Simulation summary

MgLi<sub>2</sub>GeSe<sub>3</sub>S [P1] | r2SCAN+SOC | alloy formation enthalpy from the I-4 parent compounds Li<sub>2</sub>MgGeS<sub>4</sub> and Li<sub>2</sub>MgGeSe<sub>4</sub>: 2.636 meV atom⁻¹